Simulation summary

Calculations on BaNiZnF6 [No. 149] with r²SCAN+rVV10 yield a magnetization M of 0.22 μ_B/atom. With HISS, we obtain for Co2Al2PbSi [No. 74] a magnetization M of 0.21 μ_B/atom. Calculations on TaTiNi2Ge4 [No. 99] (10 GPa) with SCAN yield a magnetization M of 0.17 μ_B/atom. With optB86b-vdW, we obtain for YSc2Rh3Ni6 [No. 12] a magnetization M of 0.18 μ_B/atom. With DFT (PBEsol), we obtain for Mn2Fe2Ni [I4mm] (+1% uniaxial strain along [001], other dimensions held) (remark: doubtful) a magnetization M of 0.86 μ_B/atom. With r²SCAN+rVV10, we obtain for FePd2Rh [No. 119] (4 GPa) a magnetization M of 1.18 μ_B/atom. Calculations on Nb3VAu3 [No. 187] with WC (remark: not the ground state) yield a magnetization M of 0.24 μ_B/atom. Calculations on Co3Ag2Sn [C2/m] with DFT (PBEsol) yield a magnetization M of 0.82 μ_B/atom. With hybrid DFT (HSE06), we obtain for NiMn [No. 166] a magnetization M of 2.42 μ_B/atom. Calculations on FePtNi [I4mm] with DFT (LDA) yield a magnetization M of 1.20 μ_B/atom. With DFT (PBEsol), we obtain for TaCo2Ga [No. 139] a magnetization M of 0.49 μ_B/atom. With hybrid DFT (HSE06), we obtain for Rh3NiGa2 [No. 164] (applied [0001]–[11-20] shear of +0.75%) a magnetization M of 0.31 μ_B/atom. With DFT (LDA), we obtain for Ni3Rh [Pm-3m] a magnetization M of 0.53 μ_B/atom. Calculations on WVMo2S8 [No. 187] (constrained to the WHfMo2S8 lattice) with rVV10 yield a magnetization M of 0.07 μ_B/atom. Calculations on Ca2CoNi2 [No. 12] with hybrid DFT (HSE06) (remark: not the ground state) yield a magnetization M of 0.00 μ_B/atom. Calculations on CoRh2Pt [No. 119] with SCAN yield a magnetization M of 0.67 μ_B/atom.